DFT results

BC8 Ge by DFT-r2SCAN (remark: doubtful: it includes the strain energy of another functional's geometry) => energy relative to the lonsdaleite phase 145.5 meV/atom
R8 Si (R-3) by revPBE (remark: doubtful: it includes the strain energy of another functional's geometry) => energy relative to the lonsdaleite phase 161.6 meV/atom